Simulation summary

| Crystal | Space group | Method | Result |
|---|---|---|---|
| Ba2Pt3AgSi4 | P-4m2 | DFT (r2SCAN) | B0 100 GPa |
| CsCeSeS | P-6m2 | hybrid DFT (HSE06) | calculated direct band gap 2.96 eV |
| LaZrCo | P4/nmm | DFT (r2SCAN) | real part of the dielectric constant at a wavelength of 633 nm 2.6; imaginary relative permittivity (2nk) at 633 nm 24 |
| Hf6Rh7Al16 | Fm-3m | DFT (r2SCAN) | 11 component of the elastic stiffness tensor in Voigt notation 224 GPa; 12 component of the elastic stiffness tensor in Voigt notation 125 GPa; 44 component of the elastic stiffness tensor in Voigt notation 102 GPa |
| La2SbO | P4/nmm | r2SCAN+rVV10 | average interband contribution to Im(ε) in the 800–2500 nm range 4.9 |
| Zr6InC | R-3 | DFT (r2SCAN) | ⟨V_Bader⟩(Zr) 20.6 Å³; ⟨V_Bader⟩(In) 30.1 Å³; ⟨V_Bader⟩(C) 14.9 Å³ |
| KBi | P21/c | r2SCAN+rVV10 | electron effective mass along the b axis 0.60 mₑ; effective electron mass along a* 0.61 mₑ; electron effective mass along the c axis 0.85 mₑ |
| Ba2RhSbO6 | Fm-3m | DFT (r2SCAN) | number of 5p electrons per antimony atom in filled states 1.1; antimony 5p band centre (filled states only, Fermi level at zero) -5.99 eV; number of 2p electrons per oxygen atom in filled states 5.2; oxygen 2p band centre (filled states only, Fermi level at zero) -3.24 eV |